DFT results

compound	space group	system	functional	maximum atom-resolved spin moment [μ_B]
W2VTe4Se2	P3m1, trigonal	-	DFT-LDA	0.630
C10H12Br2CuN4O2	P-1	at 4 GPa	r²SCAN+D3(BJ)-ATM	0.551